Computed values

rhombohedral Pb5S4Te in R-3m; PET-OMat-S (machine-learned potential) (remark: without LO-TO splitting); highest optical phonon frequency at Γ: 220 1/cm
tetragonal In2Ag in P4/mmm; r²SCAN; c-axis resistivity–mean free path product: 12.93 10⁻¹⁶ Ω m²